Calculated properties

[r²SCAN+rVV10] TaNbS₂Te₂ in P3m1: density of electronic states g(E) within roughly 0.2 eV on either side of the Fermi level = 1.005 states/eV per atom